Computed values

a collision-limit estimate on PBE0-D3(BJ) predicts that the gas-phase reaction [Ga(SiH3)3]2 → 2 Ga(SiH3)3 (remark: not checked against measurements) has a log10 of an upper bound on the high-pressure rate constant in s⁻¹ (200 °C) of 7.5, a log10 of an upper bound on the high-pressure rate constant in s⁻¹ (300 °C) of 9.6 and a log10 of an upper bound on the high-pressure rate constant in s⁻¹ (400 °C) of 11.0.
DD-PBE0 on HSE06 geometries predicts that a Si–In defect pair (Si_{Hf}–In_{Hf}) in monoclinic hafnium dioxide (space group #14) (charge 0, spin 1/2, about C1 symmetry, nucleus: In with 6 O at 2.09 to 2.32 Å, part of the defect, 2.95 Å from the atom with the most spin) (remark: a lower, rearranged state exists; the isotropic part lacks core polarization) has an isotropic ¹¹⁵In hyperfine coupling a of -11.8 MHz and an axial ¹¹⁵In hyperfine coupling b (A∥ = a + 2b) of 1.08 MHz.
HSE06-D3(BJ)//r²SCAN+rVV10 with a ωB97M-V cluster correction gives the reaction N-H* + VOCl3 → N-VOCl2* + HCl (first ligand exchange) on β-Si3N4(0001) with 6.0 NH2 and 6.0 NH per nm² (1.50 nm² cell) (remark: not checked against measurements) an adsorption energy before reaction (negative if bound) of -1.11 eV, a reaction energy (from the separated reactants to the separated products) of -0.53 eV, a reaction energy (from the separated reactants to the adsorbed products, before desorption) of -0.98 eV and a desorption energy of the gaseous product of 0.45 eV.
RPBE on rescaled rev-vdW-DF2 geometries predicts that H in place of one Rh atom 4.0 Å below the Rh(110) surface (H sits at the side of the vacancy, whose formation is included) (remark: the same calculation in rev-vdW-DF2 missed its lab check on pure metals) has a substitution energy (H taken from gaseous ½ H2, Rh returned to solid Rh) of 1.53 eV and a segregation energy (from the like site 5.2 Å deep, negative if this site is favored) of -0.01 eV.
harmonic transition-state theory on RPBE//rev-vdW-DF2 gives the elementary step SiH3N(CH3)2* → SiH2N(CH3)2* + H* on the Si termination of TaSi2(10-12) at 6.5 nm⁻² I precoverage (slab cell with a surface area of 1.53 nm²) (remark: the surface itself rearranges; an adsorbed state may be short-lived; it may split as it lands; the search may have missed a lower arrangement of the layer; may be too fast, as any rise to the separated fragments isn't counted; the reactant is unbound in this method, so this means little) a log10 of the forward rate constant in s⁻¹ (200 °C) of -23.3, a log10 of the forward rate constant in s⁻¹ (300 °C) of -17.6 and a log10 of the forward rate constant in s⁻¹ (400 °C) of -13.6.
DFT (r2SCAN) gives the V_N–F complex in Nb4N3 (space group #139) (most stable of the nonequivalent N vacancy sites, F neighboring 6 Nb) (remark: rough, from a coarse k-mesh) a relaxation volume of 5.0 Å³.
optB88-vdW//rev-vdW-DF2 predicts that COOH* → CO* + OH* on Al-terminated Ni2Al3(10-11) (remark: the same calculation in rev-vdW-DF2 missed its lab check) has an activation barrier from the adsorbed reactant of 0.58 eV.
hybrid DFT (HSE06) predicts that missing O atom near the interface of an Al2O3 film on Si(001) (lower Si(001)/Al2O3 interface (no. 2), 1.0 Å into the amorphous Al2O3, site bonded to 2 Al + 1 Si) (remark: one site in one model) has a net spin moment (charge state 0) of 0.00 μB and a shortest distance across the vacancy, Si-Al (charge state 0) of 2.93 Å.
DD-PBE0 on HSE06 geometries gives a N–F defect pair (N_{O}–F_{O}) in zircon-type ZrSiO4 (charge -1, spin 1/2, about Cs symmetry, nucleus: Zr with 7 O at 2.15 to 2.32 Å and 1 F at 2.26 Å, with the most spin) (remark: this charge is never the stable one) a net spin on the atom (in its Voronoi cell) of 0.731 electrons.
RPBE gives Ir self-diffusion along the coincidence interface of Ir(111) with Ti-terminated TiN(111) (16:13 supercell match, relative rotation 13.9°, with the strain (0.8% and 0.8%) applied to TiN) (remark: the same calculation in r2SCAN missed its lab check; an idealized interface) a formation energy of the Ir self-interstitial of 4.38 eV.
RPBE//rev-vdW-DF2 gives the reaction RuCp2* + H* → Ru(Cp)* + CpH* on Al-terminated RuAl(100) precovered with 16.1 H per nm² (slab cell with a surface area of 1.61 nm²) (remark: the clean surface's value is doubtful; DFT didn't follow the whole path; it binds differently on the clean surface; the clean surface's cell may differ in width) an energy of the transition state less that on the clean surface, both relative to the gas of -1.09 eV.
hybrid DFT (HSE06) gives a Zn–Li defect pair (Zn_{Ga}–Li_{Zn}) in InGaZnO4 (IGZO) (space group #10) (Ga and Zn ordered in rows, charge -1, spin 1/2, about C1 symmetry, nucleus: O with 1 Li at 1.95 Å and 3 In at 2.12 to 2.14 Å, 2.81 Å from the atom with the most spin) a principal ¹⁷O hyperfine value (smallest in size) of -2.24 MHz, a principal ¹⁷O hyperfine value (middle in size) of -2.43 MHz, a principal ¹⁷O hyperfine value (largest in size) of -18.4 MHz and a core-polarization part of the isotropic ¹⁷O hyperfine coupling of 4.26 MHz.
PBEsol on r²SCAN geometries predicts that amorphous MgSiO3 with one added Ni atom (charge +2, Fermi level at the gap centre, ⟨lowest-energy site⟩ averaged over the simulation cells) (remark: not checked against measurements; a learned potential made the glass; the glass settled further in some cells) has a solution energy (against bulk Ni) of 2.57 eV and a solution energy (against a free Ni atom) of -2.89 eV.
optB88-vdW//rev-vdW-DF2 gives H2* → 2 H* on Me-amd-precovered Ru(0001) (1.9 Me-amd nm⁻²) (1.59 nm² cell, Me-amd: N,N'-dimethylacetamidinate) (remark: the same calculation in rev-vdW-DF2 missed its lab check on clean surfaces' barriers; the clean surface's cell may differ in width) an energy of the transition state less that on the clean surface, both relative to the gas of 0.02 eV.
rev-vdW-DF2 gives C2H2* → 2 CH* on Al-terminated NiAl(100) (remark: this method missed its lab check) an activation barrier from the adsorbed reactant of 1.95 eV and an energy of the transition state relative to the gas-phase reactant of -1.16 eV.
harmonic transition-state theory on rev-vdW-DF2 gives the dissociation of adsorbed HI into adsorbed H and I on Mo(110) with 1.8 preadsorbed CH2CHCHCH2 per nm² (slab cell with a surface area of 1.12 nm²) (remark: this method missed its lab check on clean surfaces' barriers; the layer has a lower arrangement that the search missed; the saddle is mainly another motion than the bond's breaking) a log10 of the forward rate constant in s⁻¹ (200 °C) of 10.9, a log10 of the forward rate constant in s⁻¹ (300 °C) of 11.1, a log10 of the forward rate constant in s⁻¹ (400 °C) of 11.3 and a log10 of the backward rate constant in s⁻¹ (300 °C, per site at unit coverages) of -11.4.
DD-r²SCAN gives Rh on Ti's site in rutile TiO2 (space group P42/mnm) (net spin 1 μB at charge 0 and 0 μB at charge -1) (remark: depends on the cell's size; such barriers missed their lab check, and real ones can be far lower) a classical capture barrier from the configuration-coordinate curves (electron capture at charge 0) of 0.91 eV and a Marcus capture barrier (electron capture at charge 0) of 0.87 eV.
DD-PBE0 on HSE06 geometries predicts that a vacancy–N defect pair (Vac_{O}–N_{O}) in rutile germanium oxide (charge 0, spin 1/2, about C2v symmetry, nucleus: O with 3 Ge at 1.87 to 1.93 Å, 1.87 Å from the atom with the most spin, mean of 4 alike) (remark: this charge is never the stable one) has an isotropic ¹⁷O hyperfine coupling a of -43.1 MHz, an axial ¹⁷O hyperfine coupling b (A∥ = a + 2b) of -5.73 MHz, a quadrupole coupling eQVzz/h of ¹⁷O of 7.72 MHz and a net spin on the atom (in its Voronoi cell) of 0.043 electrons.
DFT (r2SCAN) gives an O atom (bonded to 3 In; 3.95 Å from the defect) at interstitial H (charge -1; as a hydroxyl; nearest metals In at 2.4 Å, In at 2.6 Å, In at 2.8 Å, In at 2.8 Å and In at 3.5 Å) in a-In-Ga-O (cation ratio In:Ga = 3:1) (remark: not checked against measurements; a learned potential made the glass; it may ionize in a larger cell; metals trap two of the electrons, and in HSE06 such forms are almost never as stable as charge +1; includes a lasting rearrangement of the glass; without the cell's charged background, about 0.2 eV higher per unit of positive charge; with the core hole its sign may differ) an initial-state O 1s binding-energy shift (relative to its element's mean in the defect-free film) of 0.08 eV and an initial-state O 1s binding-energy shift (relative to the same atom without the defect) of 0.44 eV.
LAK on r²SCAN geometries predicts that 3C-SiC (F-43m) with O on 1.56% of the Si sites (7.6×10²⁰ cm⁻³) (periodic array of neutral dopants, at the undoped r2SCAN lattice, site symmetry mm2, no spin-orbit coupling) (remark: not checked against measurements) has a dopant scattering potential for electrons (rms matrix element times cell volume, between states 1.44 Å⁻¹ apart and 0.00 eV from the band edge) of 26 eV Å³.
ωB97M-V/SMD//B3LYP-D4 predicts that the aqueous cleavage of the Si-N bond of Si(SiH3)3-NHSiH3 (a cluster model of silicon-rich nitride) by water (helped by H3PO4) (direct mechanism with no adduct intermediate, 3 additional explicit waters, etchant concentration 1 mol/L) (remark: this method missed its lab check) has a Gibbs energy of the reactant complex relative to the separated reactants (25 °C) of 34.7 kJ/mol, a Gibbs energy of the transition state relative to the separated reactants (Si-O forms, Si-N breaks and H transfer, 25 °C) of 39.5 kJ/mol and a Gibbs energy of the product complex relative to the separated reactants (25 °C) of -12.0 kJ/mol.
hybrid DFT (HSE06) predicts that hydrogen interstitial defect in amorphous In-Ga-Zn oxide of metal composition In:Ga:Zn = 1:2:1 (remark: a learned potential made the glass; the activation energy is too high, to judge by measurements) has a standard deviation over samples of the long-range migration barrier from the deepest site (charge +1) of 0.18 eV.
ωB97M-V/SMD//B3LYP-D4 gives Si-Ge bond breaking by H2O in the water-solvated Si(OH)2F-GeH3 cluster model of SiGe (associative route in pure H₂O, 3 explicit waters in addition to the reactants) (remark: this method missed its lab check) a Gibbs energy of the reactant complex relative to the separated reactants (25 °C) of 9.2 kJ/mol, a Gibbs energy of the first transition state relative to the separated reactants (Si-O forms and 2 H transfers, 25 °C) of 64.4 kJ/mol, a Gibbs energy of the first intermediate relative to the separated reactants (adduct, 25 °C) of 52.2 kJ/mol, a Gibbs energy of the second transition state relative to the separated reactants (Si-Ge breaks, 25 °C) of 70.9 kJ/mol, a Gibbs energy of the second intermediate relative to the separated reactants (with the bond broken and a new group on the center, 25 °C) of 43.9 kJ/mol and a Gibbs energy of the third transition state relative to the separated reactants (H transfer, 25 °C) of 48.7 kJ/mol.
DFT-PBEsol gives Pca2₁ HfO2 with Y on 6.25% and P on 6.25% of the cation sites (fully relaxed, single Hf28Y2P2O64 SQS) (remark: not checked against measurements) a mean optical permittivity of 4.90.